Simulation summary

The Li_Al–Hf_Al complex in AlN (charge +1, spin 1, about Cs symmetry, nucleus: Al with 4 N at 1.87 to 1.89 Å, 1.89 Å from the atom with the most spin, mean of 2 alike, the lower in isotropic coupling's size of 2 such) was studied in HSE06, where its ²⁷Al nuclear quadrupole coupling constant (NQCC) equals 3.90 MHz, its EFG asymmetry parameter η equals 0.74, its Voronoi atomic spin population ρ equals -0.002 electrons, its PAW-sphere s spin population of the atom equals -0.003 electrons, its p-projected spin magnetization within the atom's PAW sphere equals -0.005 electrons and its atomic d spin population ρ_d (PAW sphere) equals 0.004 electrons.

Within DD-PBE0 on HSE06 geometries, the Mg_Al–Ga_Al complex in sapphire (Al₂O₃) (charge 0, spin 1/2, about C1 symmetry, nucleus: Al with 6 O at 1.83 to 2.00 Å, 1.95 Å from the atom with the most spin) is found to have a ²⁷Al nuclear quadrupole coupling constant (NQCC) of 3.68 MHz and a Voronoi atomic spin population ρ of -0.006 electrons.

Within PBEsol on HSE06 geometries, the V_C–Al_C complex in C in Fd-3m (charge 0, spin 1/2, about Cs symmetry, nucleus: Al with 6 C at 1.98 to 2.06 Å, part of the defect, 2.06 Å from the atom with the most spin) is found to have a ²⁷Al nuclear quadrupole coupling constant (NQCC) of 1.67 MHz and a Voronoi atomic spin population ρ of 0.033 electrons.

The V_O–Al_Ge complex in rutile GeO₂ (charge 0, spin 1/2, about C2v symmetry, nucleus: Al with 5 O at 1.77 to 1.86 Å, part of the defect, 3.72 Å from the atom with the most spin) was studied in PBEsol on HSE06 geometries (remark: this charge is never the stable one), where its ²⁷Al nuclear quadrupole coupling constant (NQCC) equals 5.63 MHz and its Voronoi atomic spin population ρ equals 0.030 electrons.